Calculations on Hf<sub>2</sub>Se<sub>4</sub>SnTe<sub>2</sub> [P3m1] (fixed Hf<sub>2</sub>TiSe<sub>4</sub>Te<sub>2</sub> cell) with LDA yield a DOS near E<sub>F</sub> (about ±0.2 eV) of 0.233 states/eV per atom.
Calculations on Co<sub>2</sub>CrIn Heusler alloy with PBEsol yield a DOS near E<sub>F</sub> (about ±0.2 eV) of 1.133 states/eV per atom, an average band velocity magnitude at E<sub>F</sub> of 1.356 10⁵ m/s, a spin polarisation of the electronic states near the Fermi level of 82.96 % and a largest atomic spin magnetic moment of 1.735 Bohr magnetons.
Calculations on AsCZr<sub>2</sub> [P6<sub>3</sub>/mmc] with LDA (VWN) yield a DOS near E<sub>F</sub> (about ±0.2 eV) of 0.576 states/eV per atom.
With PBEsol, we obtain for HfSc2Ru3 [P4/mmm] a DOS near E<sub>F</sub> (about ±0.2 eV) of 0.616 states/eV per atom, an isotropic shear modulus μ (Hill approximation) of 77.94 GPa, an E<sub>Hill</sub> of 203.5 GPa, an elastic stiffness c11 of 321.1 GPa, an elastic stiffness c12 of 106.8 GPa and an elastic stiffness c13 of 101.6 GPa.
With WC, we obtain for TiW [Cmm2] a DOS near E<sub>F</sub> (about ±0.2 eV) of 1.358 states/eV per atom.
With PBEsol+SOC, we obtain for Co<sub>6</sub>MoTa [P-6m2] a DOS near E<sub>F</sub> (about ±0.2 eV) of 1.033 states/eV per atom.
With vdW-DF, we obtain for IrLa<sub>4</sub>Ru [Cmmm] a DOS near E<sub>F</sub> (about ±0.2 eV) of 0.680 states/eV per atom.
Calculations on D019 Mg<sub>3</sub>Y with LDA yield a DOS near E<sub>F</sub> (about ±0.2 eV) of 0.856 states/eV per atom.